DFT results

DFT-PBE gives Zn$_{5}$MgO$_{6}$ (space group Cm, no. 8) an a-axis length of 17.04 Å, a cell parameter along the b axis of 3.288 Å and a lattice parameter c of 5.272 Å.